{"compound": "NiV", "space_group": "P4/mmm", "system": "(110) surface plane, 8.8 Å film", "method": "hybrid DFT (HSE06)", "work function [eV]": 4.2}